Computed values

Lu2OsAl3 (P6_3/mmc, no. 194) / r²SCAN / D_calc: 8.86 g/cm3 / signed distance to the hull of all other phases (positive above): 170 meV per atom / cohesive energy: 5.07 eV per atom / total density of states (TDOS) at EF: 0.19 per eV per atom
LiCaLuMg3N4 (Pc) / r²SCAN / rigidity modulus: 92 GPa / Young modulus: 218 GPa
BiTa3O9 (Pnma, no. 62) / HSE06 / calculated direct band gap: 4.14 eV / calculated band gap including spin-orbit coupling: 4.00 eV
NaLi3TiTeSe3 (P2_1, no. 4) / r²SCAN+rVV10 / cell volume per atom: 24 Å³ per atom
CuGaSiTe4 (I-4, no. 82), (100) face / the study of adsorption in HSE06 (starting from r²SCAN's structures) / CO adsorption energy (HSE06): -0.56 eV
CuSn2As3 (Cc, no. 9), (100) face / r²SCAN+rVV10 / γ_surf: 0.8 J/m²
LaLu(BO3)2 (P2_1/m, no. 11) / r²SCAN / D_calc: 6.14 g/cm3 / signed distance to the hull of all other phases (positive above): 50 meV per atom / cohesive energy: 7.06 eV per atom
Ni2NbBO6 (Pnma, no. 62) / r²SCAN+U / maximum local moment m_max: 1.69 Bohr magnetons / volume magnetization μ0M: 0.00 T / ferromagnetic stabilization energy relative to the lowest competing magnetic order: -2 meV per magnetic atom